First-principles data

According to TM, a neutral Nb-on-Sb antisite in GeNb2SiSb2 (P-4m2) (24-atom cell, from the pure elements) (remark: doubtful: it includes the strain energy of another functional's geometry) has a formation energy of 2.74 eV.

At the r2SCAN level, the point defect Va_O (q = 0) (next to 1 Ir and 2 Sc) in orthorhombic scandium iridium chromium oxide (Sc2IrCrO8) (Cmmm) (24-atom cell, from the pure elements) (remark: doubtful) shows a formation energy of 2.99 eV.

At the PBEsol level, a (11-20)-oriented surface of trigonal LaNiO6I (P312) (5.2 Å film) shows a net magnetic moment μ of 0.22 Bohr magnetons per atom.

According to LDA, the point defect Se_Br (site 1 of 4) in orthorhombic molybdenum(III) bromide (Pmmn) (1 in 24) has a total magnetic moment per cell of 1.001 μ_B and a largest on-site spin moment of 1.673 μ_B.

At the PBEsol level, a (110)-oriented surface of tetragonal intermetallic Sc4RuPd3 (P4/mmm) (11.3 Å film) shows an E_vac − EF of 3.84 eV.

According to LDA, N substituting for C (site 1 of 2) in Ti4C3Bi (P63/mmc) (16.7% N) has an average DOS within approximately ±0.4 eV of the Fermi level of 0.517 states/eV per atom.

At the TASK level, an atomically thin sheet of monoclinic magnesium cadmium iodide (MgCdI4) (P2/m) (1 layer) shows an ionisation energy of 6.77 eV.

At the PBEsol level, a (11-20)-oriented surface of trigonal gallium aluminum arsenide (GaAlAs2) (P-3m1) (5.6 Å film) (remark: doubtful: the cell's symmetry or starting geometry may have kept it from a lower structure) shows an E_surf of 0.71 J m-2.

At the PBEsol level, I substituting for Se (next to 4 Mg) in Mg2HgZn2Se5 (I-4m2) (1 in 25) shows a theoretical width of the largest electronic gap close to EF of 0.777 eV and a theoretical E_gap (HOMO-LUMO) of 0.000 eV.

According to PBEsol+DMFT, Hf2VSi2Ge (Cmmm) has a largest lasting magnetic moment of any d shell in the paramagnetic regime of 0.547 μ_B, a largest unscreened (instantaneous) d-shell local moment of 1.901 μ_B and a ratio of the quasiparticle effective mass to the band mass of 1.253.

At the vdW-DF-cx level, the (001) surface of HfCrP (Pnma) (11.2 Å film) shows an average DOS within approximately ±0.2 eV of the Fermi level of 0.756 states/eV per atom, a degree of spin polarisation around EF of 19.15 % and a largest on-site spin moment of 0.565 μ_B.

At the HSE06 level, the (010) surface of Ca2ScBiO6 (P21/c) (11.5 Å film) shows a theoretical bandgap of 2.85 eV.

According to r2SCAN, the (001) surface of YbVO3 (Pnma) (10.3 Å film) has an average DOS within approximately ±0.2 eV of the Fermi level of 0.976 states/eV per atom.

According to mBJ, the point defect Ge_Au in tetragonal rubidium silver gold hydride (Rb2AgAuH6) (I4/mmm) (1 in 4) has a theoretical width of the largest electronic gap close to EF of 1.197 eV and a theoretical E_gap (HOMO-LUMO) of 0.000 eV.

At the MS0 level, a (10-11)-oriented surface of rhombohedral intermetallic Ti2Pd2Sn (R-3m) (3.7 Å film) shows a net magnetic moment μ of 0.41 Bohr magnetons per atom.

According to r2SCAN, Ga substituting for B in RuB2 (Pmmn) (1 in 16) has a unit cell dimension a of 2.948 Å, a lattice parameter b of 4.701 Å, a unit cell dimension c of 4.078 Å and an atomic volume change ΔΩ/Ω0 of 4.912 %.